Simulation summary

Compound  Space group  Theory  Result
PtTe2  P-3m1  DFT-LDA  density of states within about 0.2 eV of the Fermi level 0.415 states/eV per atom; mean Fermi velocity 5.913 10⁵ m/s
Na$_3$AgO$_3$  P4$_2$/mnm, #136  DFT (PBEsol)  formation energy -1.05 eV per atom